Simulation summary

| crystal | symmetry | system | method | remark | result |
|---|---|---|---|---|---|
| tetragonal TiPbO$_3$ | - | (110) plane strained biaxially by -1% | DFT (LDA) | doubtful: it relaxed to a cell whose proportions differ from the given one's by over 8% | calculated smallest direct gap 1.823 eV |
| AlAu$_2$Ag | Cm | - | DFT-r2SCAN | - | volume per atom 16.7 Å³/atom |
| PbMnF6 | R-3m | - | N12 | doubtful | CBM effective mass 3.53 m_e |
| HgHfCl6 | R-3 | - | DFT-PBEsol | - | C$_{13}$ 16.03 GPa; C$_{33}$ 47.10 GPa; C$_{44}$ 9.45 GPa; Poisson's ratio (Voigt–Reuss–Hill average) 0.297; longitudinal acoustic velocity (polycrystalline average) 2.679 km s⁻¹; polycrystalline transverse sound velocity 1.439 km s⁻¹ |
| BiZn$_3$Ca$_3$P$_2$H$_3$ | R3 | - | DFT-r2SCAN | - | m$_h$* (harmonic average over directions) 0.393 m_e |
| ZrSn2Se6 | C2/m | - | r²SCAN+D3(BJ) | - | G$_{Hill}$ 18.39 GPa; aggregate Young's modulus Y (VRH) 46.15 GPa; Poisson's ratio (Voigt–Reuss–Hill average) 0.255 |
| ordered Mg$_{0.5}$Zn$_{0.25}$Cd$_{0.25}$Se | Cm | (010) plane strained biaxially by +2% | PET-OMAD-S+D3(BJ) (machine-learned potential) | - | strain energy 5.214 meV atom⁻¹; mean in-plane stress (negative in compression) 1.685 GPa |
| RbAgAlF6 | C2 | - | DFT-PBEsol | without LO-TO splitting | highest optical phonon frequency at Γ 603 cm-1 |
| AuNaTe | F-43m | - | AM05 | - | B$_0$ 48 GPa |
| Al3P2As | I-4m2 | at 2 GPa | DFT-PBEsol | - | volume per atom 20.8 Å³/atom |
| SnCd$_4$Se$_5$ | I4/mmm | uniaxial ε_[110] = +2%, ε$_⊥$ = 0 | DFT-PBEsol | - | electronic DOS in a window of about ±0.2 eV centered on the Fermi energy 0.184 states/eV per atom; strain energy 2.930 meV atom⁻¹; uniaxial tensile stress (negative in compression) 2.068 GPa |
| L11 CuPt | - | under 3 GPa pressure | TM | - | volume per atom 13.2 Å³/atom |
| SnBa$_3$S$_4$ | Pmm2 | under 4 GPa pressure | DFT-PBEsol | without LO-TO splitting | highest optical phonon frequency at Γ 275 cm-1 |
| Rh$_2$Ta | P2$_1$/m | - | r²SCAN-L | - | volume per atom 15.3 Å³/atom |
| CuRhRuNb | Pmmm | lattice fixed to that of NbRuNiCu | DFT-PBEsol | - | calculated band-gap energy 0.00 eV |
| Rb2PbCd2S4 | C2/m | - | HISS | - | volume per atom 28.6 Å³/atom |